DFT results

ωB97X-D3(BJ) run on gaseous Ni(PH3), name: (phosphine)nickel finished: R_Ni–P = 2.003 Å
r²SCAN+rVV10//rev-vdW-DF2 run on reaction chain-C6* → 2 CCC* on Al/Co-terminated CoAl(110), chain-C6: a chain of bare carbon atoms (remark: the same calculation in rev-vdW-DF2 missed its lab check; the energy of spin polarization is rev-vdW-DF2's; the slab's lower magnetic state isn't used) finished: energy barrier for the surface reaction from the adsorbed initial state = 1.57 eV
r²SCAN+rVV10 run on Q³ α-cristobalite SiO2(101) surface (4.9 SiOH nm⁻²), band of the torsion of OH bonded to Hf (one mode per cell) at the reacting site before the step Hf-O-H* + SiCl4 → Hf-O-SiCl3* + HCl (earlier: HfCl4 binds at O-H and loses Cl as HCl, then H2O replaces the grafted group's Cl with OH, releasing HCl (three times)), 1.6 nm² cell (remark: not checked against measurements; less sure, as it couples to atoms that were held) finished: integrated IR absorption intensity per cell, polarised along the surface normal = 24 km/mol
RPBE//rev-vdW-DF2 run on Pt3Al [P4/mbm] (remark: not checked against measurements) finished: harmonic formation free energy at 200 °C = -0.682 eV/atom, harmonic formation free energy at 300 °C = -0.680 eV/atom, harmonic formation free energy at 400 °C = -0.678 eV/atom
CCSD(T)//ωB97X-D3(BJ) run on gas-phase dissociative ionization e⁻ + ZnMe2 → ZnMe + CH3⁺ + 2 e⁻ (remark: not checked against measurements) finished: thermodynamic threshold (T = 0 K) = 13.04 eV
rev-vdW-DF2 run on reaction of adsorbed MoO2F2 with adsorbed B to give adsorbed MoO2F and adsorbed BF on Mo(110) pre-covered with 23.2 B atoms per nm², 1.12 nm² cell (remark: this method missed its lab check on clean surfaces' barriers; it binds differently on the clean surface) finished: TS energy shift, covered minus clean surface, gas-referenced = 2.88 eV
PBE0-D3(BJ)//ωB97X-D3(BJ) run on the gas-phase dissociative ionization e⁻ + Sn(O2CH) → Sn + O2CH⁺ (rearranged) + 2 e⁻ (remark: not checked against measurements; an atom's spin-orbit lowering may be too small) finished: thermodynamic threshold (T = 0 K) = 11.64 eV
r²SCAN+rVV10 run on EtOH adsorbed on fluorinated rutile SnO2(110), with 4.7 terminal F and 4.7 bridging F per nm², coverage 0.78 per nm², intact (remark: not checked against measurements; depends on the slab's thickness) finished: adsorption energy (negative if bound) = -0.96 eV